DFT results

With HSE06, we obtain for CuGaSi₂O₆ (space group R3, rhombohedral) (at 10 GPa) an a-axis length of 4.693 Å, a c lattice constant of 13.39 Å, a mass density of 5.566 g/cm³, an average distance from each atom to its closest neighbor of 1.785 Å, a shortest bond length from Ga to its first coordination sphere of 1.915 Å and a d_max from Ga to its first coordination shell of 2.087 Å. Calculations on BaTeF₆ (space group C2, monoclinic) with PBEsol yield an a-axis length of 7.091 Å, a unit-cell edge length b of 6.472 Å, a c lattice constant of 6.213 Å, a mass density of 4.688 g/cm³ and a lattice angle β of the conventional cell of 109.7 degrees. Calculations on NiTeO (space group P4/nmm, tetragonal) with PBEsol yield an a-axis length of 3.743 Å, a mass density of 6.408 g/cm³ and an average distance from each atom to its closest neighbor of 2.123 Å. Calculations on LiCrO2 (space group C2/m) (+1.5% biaxial strain in the (001) plane) with PBEsol yield an a-axis length of 4.926 Å, a unit-cell edge length b of 2.948 Å, a c lattice constant of 5.041 Å, a mass density of 4.362 g/cm³, an average distance from each atom to its closest neighbor of 2.011 Å and a shortest bond length from O to its first coordination sphere of 1.991 Å.